DFT results

Formula & Space group & Functional & Result \\
\hline
W7Ir & C2/m & LDA & average DOS within approximately ±0.2 eV of the Fermi level 0.727 states/eV per atom \\
Pb2Sn2HgTe5 & Cm & BEEF-vdW & atomic volume 35.8 Å³/atom \\
ZnBeSi2As4 & I-4 & HSE06 & calculated smallest direct gap 1.761 eV \\
CdBeSe2 & I-42d & PET-OMAD-S (machine-learned potential) & C44 37.81 GPa; νH 0.304; vL (polycrystal) 4.313 km s⁻¹; aggregate shear-wave velocity VS 2.289 km s⁻¹; Debye temperature from elastic constants 273.1 K \\
FeCo2In2Ga2 & Fmmm & HISS & average DOS within approximately ±0.4 eV of the Fermi level 0.264 states/eV per atom; near-EF spin polarization -2.03 %; highest spin moment of any atom 2.940 μ_B \\
Ga2Al2B3Sb7 & I-4m2 & HSE06 & calculated band-gap energy 0.58 eV \\
Ru2CO & I4_1/amd & SevenNet-0 (machine-learned potential) & atomic volume 10.6 Å³/atom \\
TiTaPtAl5 & Pmm2 & r2SCAN & calculated band-gap energy 0.00 eV \\